amorphous InGaZnO4 with 6.9 OH per nm², surface Ga atom (bonded to 5 O; 4.4 Å below the adsorbate-free surface's top heavy atom) beside intact adsorbed TiCl4, coverage 0.86 per nm²; PBEsol ΔSCF on r²SCAN+rVV10 geometries (remark: its lab check passed, but had no case like this; one small patch, and a learned potential made the glass; the surface is metastable, as it has a lower form; a bond of the surface opens); Ga 2p3/2 core-level shift with respect to the substrate line: 0.39 eV